At the DFT (PBEsol) level, sulvanite Cu3NbSe4 in P-43m, no. 215 (remark: without LO-TO splitting) shows a top zone-centre optical mode of 316 cm⁻¹.
At the DFT-LDA level, orthorhombic RhPtO4 in Cmmm, no. 65 (-0.75% uniaxial strain parallel to [010]) (remark: doubtful: the average over energy may be far from the value at the Fermi level itself, and can even change the other way) shows a DOS near E_F (about ±0.2 eV) of 0.670 states/eV per atom.
According to SevenNet-0 (machine-learned potential), monoclinic PtPb3Se2Te2 in Pm, no. 6 has a lowest q = 0 optical phonon frequency ν_opt (minus sign if imaginary) of 21.29 cm⁻¹.
At the PET-OMAD-S (machine-learned potential) level, hexagonal HfZrTiN3 in P-6m2, no. 187 shows an atomic volume of 10.8 Å3/atom.
According to DFT (PBEsol), hexagonal GaN in P63/mmc, no. 194 has a static k value of 50.3. Experimentally, GaN (wurtzite, P63mc) has a static permittivity of 9.
At the WC level, cubic MgHgF3 in Pm-3m, no. 221 shows a DOS near E_F (about ±0.2 eV) of 0.402 states/eV per atom.
At the DFT-LDA level, hexagonal GeC in P63/mmc, no. 194 (external pressure of 1.5 GPa) shows a calculated direct gap E_g,dir of 0.361 eV.
According to HSE06@PBE, trigonal Mg2ZnO3 in P-3m1, no. 164 ((0001) in-plane biaxial strain of +1.5%) has a calculated bandgap energy of 4.83 eV.
At the DFT-LDA level, Li2In2SSe3 in C2 shows a mass density of 4.439 g/cm³, a mean nearest-neighbour distance of 2.436 Å, a lattice constant a of 12.78 Å, a unit-cell edge length b of 5.831 Å, a cell parameter along the c axis of 5.741 Å and an interaxial angle β in the conventional cell of 116.3 °.
At the BLYP level, orthorhombic Ru3Ir in Pmm2, no. 25 shows a calculated bandgap energy of 0.00 eV.
According to DFT-LDA, hexagonal WC has a DOS near E_F (about ±0.2 eV) of 0.151 states/eV per atom and an average electron speed at the Fermi level of 5.181 10⁵ m/s.
According to GFN1-xTB (tight binding), 4H-SiC (+1% uniaxial strain parallel to [0001]) has an energy relative to the unstrained structure of 1.484 meV per atom and a σ_uniaxial (tensile > 0) of 4.203 GPa.
According to PBE+U, orthorhombic CoAl2F9 in Cmcm, no. 63 has a formation energy from the elements of -3.31 eV per atom.
At the DFT (PBE) level, monoclinic ScInGaN3 in C2/m, no. 12 shows an atomic volume of 11.5 Å3/atom.
According to DFT (PBE), Ba2LaNbO6 in C2/m (-3% biaxial strain in the (100) plane) has a calculated direct gap E_g,dir of 3.326 eV.
According to DFT-LDA, 1T-TiSe2 in P-3m1, no. 164 ((0001) in-plane biaxial strain of +2%) has a lowest q = 0 optical phonon frequency ν_opt (minus sign if imaginary) of 142.8 cm⁻¹.
At the SevenNet-0 (machine-learned potential) level, cubic PtS2 in Pa-3, no. 205 (remark: doubtful: it includes the strain energy of another functional's geometry) shows an energy relative to the P63mc phase of 98.59 meV per atom.
According to r2SCAN meta-GGA, orthorhombic Ti3Al5 in Pmmm, no. 47 (-2% uniaxial strain parallel to [100]) has a DOS near E_F (about ±0.2 eV) of 0.511 states/eV per atom.
According to DFT (PBE), GaAlAs2 in Pmn21 has a lattice constant a of 4.064 Å, a unit-cell edge length b of 8.127 Å, a cell parameter along the c axis of 5.731 Å, a mass density of 4.325 g/cm³ and a mean nearest-neighbour distance of 2.483 Å.
According to DFT (PBEsol), monoclinic TiNbGe2Si2 in C2, no. 5 ((100) in-plane biaxial strain of -0.8%) has a DOS near E_F (about ±0.2 eV) of 0.286 states/eV per atom.
According to WC, monoclinic ZnMnTe2 in Cm, no. 8 has a maximum local spin moment of 4.064 μB.
At the rSCAN level, hexagonal Nb4TiC2N3 in P-6m2, no. 187 shows a calculated bandgap energy of 0.00 eV.
At the DFT (PBE) level, rhombohedral RbO3Br in R3m, no. 160 (remark: doubtful) shows a cell parameter along the c axis of 8.686 Å. Measurements on RbO3Br (R3m) find a = 6.2, c = 8.12 Å (G0_7 type).
At the DFT (PBEsol) level, monoclinic HfTiO4 in P21/c, no. 14 (remark: without LO-TO splitting) shows a top zone-centre optical mode of 793 cm⁻¹.